First-principles data

Q: What does Ziman's formula (on r2SCAN's electron-phonon coupling, with PBEsol's spin-orbit correction) give for hafnium lead carbide MAX phase (spin-orbit: if heavy)?
A: The relative increase in electron-phonon resistivity with temperature at 300 K in r²SCAN (spin-orbit correction included, if any) is 0.371 % per K.

Task: estimate the Ziman's formula (on r2SCAN's electron-phonon coupling, with PBEsol's spin-orbit correction) result for Y4Sb3Te5 (P-4m2) (spin-orbit: if heavy).
Answer: relative increase in electron-phonon resistivity with temperature at 300 K in r²SCAN (spin-orbit correction included, if any) 0.348 % per K

Q: What does Ziman's formula (on r2SCAN's electron-phonon coupling, with PBEsol's spin-orbit correction) give for IrSi$_{2}$ (Fm$\bar{3}$m, No. 225)?
A: The relative increase in electron-phonon resistivity with temperature at 300 K in r²SCAN (spin-orbit correction included, if any) is 0.376 % per K.

Q: What does Ziman's formula (on r2SCAN's electron-phonon coupling, with PBEsol's spin-orbit correction) give for LaLuTe$_{2}$ (R$\bar{3}$m, No. 166) (spin-orbit: if heavy)?
A: The relative increase in electron-phonon resistivity with temperature at 300 K in r²SCAN (spin-orbit correction included, if any) is 0.339 % per K.

Task: estimate the Ziman's formula (on r2SCAN's electron-phonon coupling, with PBEsol's spin-orbit correction) result for Hf$_{8}$ReOs$_{7}$ (Pm$\bar{3}$m, No. 221) (spin-orbit: if heavy).
Answer: relative increase in electron-phonon resistivity with temperature at 300 K in r²SCAN (spin-orbit correction included, if any) 0.358 % per K

Task: estimate the Ziman's formula (on r2SCAN's electron-phonon coupling, with PBEsol's spin-orbit correction) result for TaSiP (P4/nmm, No. 129) (spin-orbit: if heavy).
Answer: relative increase in electron-phonon resistivity with temperature at 300 K in r²SCAN (spin-orbit correction included, if any) 0.397 % per K

Task: estimate the Ziman's formula (on r2SCAN's electron-phonon coupling, with PBEsol's spin-orbit correction) result for NbGeSb (P4/nmm, No. 129) (spin-orbit: if heavy).
Answer: relative increase in electron-phonon resistivity with temperature at 300 K in r²SCAN (spin-orbit correction included, if any) 0.373 % per K

Task: estimate the Ziman's formula (on r2SCAN's electron-phonon coupling, with PBEsol's spin-orbit correction) result for LiPtTe (F-43m) (spin-orbit: if heavy).
Answer: relative increase in electron-phonon resistivity with temperature at 300 K in r²SCAN (spin-orbit correction included, if any) 0.351 % per K